At the HSE06 on r2SCAN geometries level, the Se PKA in Se₂W (2H polytype, bonded to 3 W, 150-atom cell at 0 K, at r2SCAN+rVV10's lattice, kicked along [0.8 -1 0.2 -0.14], 60° from pointing at a bonded neighbour, on a line that passes 1.5 Å from the Se atom 3.0 Å ahead, one trajectory after a recoil of 15.7 eV) (remark: not checked against measurements) shows an energy stored in the relaxed damage of 6.81 eV.
According to r2SCAN, the N PKA in BN (hexagonal BN structure, bonded to 3 B, 192-atom cell at 0 K, at r2SCAN+rVV10's lattice, kicked along [1 -0.55 -0.45 -0.43], 45° from pointing at a bonded neighbour, on a line that passes 0.6 Å from the N atom 5.0 Å ahead, one trajectory after a recoil of 24.8 eV) (remark: not checked against measurements) has an energy stored in the relaxed damage of 9.34 eV.
At the r2SCAN molecular dynamics level, a recoiling S atom in MoS2 (2H polytype, bonded to 3 Mo, 150-atom cell at 0 K, at r2SCAN+rVV10's lattice, kicked about 3° off [10-10], 65° from pointing at a bonded neighbour, on a line that passes 1.4 Å from the Mo atom 3.7 Å ahead) (remark: not checked against measurements) shows an energy stored in the relaxed damage (after a recoil of 15.7 eV) of 6.01 eV and an energy stored in the relaxed damage (after a recoil of 17.2 eV) of 6.01 eV.
At the RPBE on r2SCAN geometries level, the Ga PKA in ordered In₀.₅Ga₀.₅As (CuAu-ordered zinc blende structure, bonded to 4 As, 144-atom cell at 0 K, kicked about 3° off [111], 5° from pointing at a bonded neighbour, on a line that passes 0.2 Å from the As atom 2.5 Å ahead, one trajectory after a recoil of 13.1 eV) (remark: not checked against measurements) shows an energy stored in the relaxed damage of 3.15 eV.
According to r2SCAN, a recoiling Ga atom in GaP in F-43m (bonded to 4 P, 144-atom cell at 0 K, kicked about 3° off [100], 53° from pointing at a bonded neighbour, on a line that passes 1.8 Å from the P atom 4.2 Å ahead, one trajectory after a recoil of 18.8 eV) (remark: not checked against measurements) has an energy stored in the relaxed damage of 6.95 eV.
At the r2SCAN level, the O PKA in O₂Si (α-quartz structure, bonded to 2 Si, 180-atom cell at 0 K, kicked about 3° off the line of one of its bonds, towards that neighbour, 3° from pointing at a bonded neighbour, 71° from the c axis, on a line that passes 0.1 Å from the Si atom 1.6 Å ahead, one trajectory after a recoil of 51.4 eV) (remark: not checked against measurements) shows an energy stored in the relaxed damage of 18.82 eV.
At the RPBE on r2SCAN geometries level, the O PKA in GaInO₄Zn (layered, Ga/Zn-ordered structure, axes b < a < c, bonded to 1 Ga and 3 In, 182-atom cell at 0 K, kicked about 3° off [001], 56° from pointing at a bonded neighbour, on a line that passes 1.7 Å from the O atom 4.5 Å ahead, one trajectory after a recoil of 15.7 eV) (remark: not checked against measurements) shows an energy stored in the relaxed damage of 5.12 eV.
At the RPBE on r2SCAN geometries level, the Al PKA in AlN in P6₃mc, no. 186 (wurtzite structure, bonded to 4 N, 192-atom cell at 0 K, kicked about 3° off [000-1], 69° from pointing at a bonded neighbour, on a line that passes 0.2 Å from the N atom 3.1 Å ahead, one trajectory after a recoil of 106 eV) (remark: not checked against measurements) shows an energy stored in the relaxed damage of 11.70 eV.
According to RPBE on r2SCAN geometries, the Ga PKA in GaN in P6₃mc, no. 186 (wurtzite structure, bonded to 4 N, 192-atom cell at 0 K, kicked along [0.78 0.11 -0.89 -1], 52° from pointing at a bonded neighbour, on a line that passes 1.1 Å from the Ga atom 4.4 Å ahead, one trajectory after a recoil of 29.7 eV) (remark: not checked against measurements) has an energy stored in the relaxed damage of 11.02 eV.
At the r2SCAN molecular dynamics level, the O PKA in N₂OSi₂ (sinoite structure, axes c < b < a, bonded to 2 Si, 200-atom cell at 0 K, kicked about 3° off [010], 74° from pointing at a bonded neighbour, on a line that passes 1.6 Å from the Si atom 0.4 Å ahead) (remark: not checked against measurements) shows an energy stored in the relaxed damage (after a recoil of 18.8 eV) of 8.54 eV and an energy stored in the relaxed damage (after a recoil of 20.6 eV) of 7.33 eV.
According to HSE06 on r2SCAN geometries, the Al PKA in AlAs in F4̄3m, no. 216 (bonded to 4 As, 144-atom cell at 0 K, kicked along [0.27 -0.77 1], 48° from pointing at a bonded neighbour, on a line that passes 1.0 Å from the Al atom 3.9 Å ahead, one trajectory after a recoil of 10.9 eV) (remark: not checked against measurements) has an energy stored in the relaxed damage of 5.48 eV.
At the HSE06 on r2SCAN geometries level, the In PKA in InP in F4̄3m, no. 216 (bonded to 4 P, 144-atom cell at 0 K, kicked along [0.27 -0.77 1], 48° from pointing at a bonded neighbour, on a line that passes 1.0 Å from the In atom 4.0 Å ahead, one trajectory after a recoil of 15.7 eV) (remark: not checked against measurements) shows an energy stored in the relaxed damage of 5.64 eV.
According to HSE06 on r2SCAN geometries, the Sb PKA in Sb₂Te₃ (tetradymite structure, bonded to 6 Te, 140-atom cell at 0 K, at r2SCAN+rVV10's lattice, kicked about 3° off [0001], 53° from pointing at a bonded neighbour, on a line that passes 2.2 Å from the Te atom 4.8 Å ahead, one trajectory after a recoil of 4.38 eV) (remark: not checked against measurements) has an energy stored in the relaxed damage of 0.96 eV.
According to PBEsol on r2SCAN geometries, the Sb PKA in GaSb in F4̄3m, no. 216 (bonded to 4 Ga, 144-atom cell at 0 K, kicked along [-0.2 -1 -0.57], 29° from pointing at a bonded neighbour, on a line that passes 1.3 Å from the Ga atom 2.3 Å ahead, one trajectory after a recoil of 14.3 eV) (remark: not checked against measurements) has an energy stored in the relaxed damage of 3.18 eV.